We ran rev-vdW-DF2 on the SiF2CH3* → CH3* + SiF2* step on the Si-terminated PtSi(011) surface, indexed with b < a < c and found that its breaking C-Si bond distance at the TS is 2.07 Å, its magnitude of the imaginary frequency at the transition state in the rigid-slab approximation is 177 cm-1, its net Bader charge on the adsorbate in the activated complex is 0.10 e and its zero-point energy contribution to the forward activation barrier is -0.04 eV.